Simulation summary

glassy La2Si2O7, reaction La-O + HCl → La-Cl + H-O of one molecule with one La-O bond, at one 2.16 Å La–O bond chosen for a low-energy product, with the attacked La bonded to 6 O and the leaving O bonded to 3 La at 127° and 138° to the bond, in the product by r2SCAN+rVV10 (remark: a learned potential made the glass; other bonds change too; the molecule falls apart with no barrier; the attacked bond doesn't fully break) → Bader charge of the attacked La 2.21 e, Bader charge of the leaving O -1.33 e, Bader charge of the molecule's Cl -0.75 e, Bader charge of the transferred H 0.61 e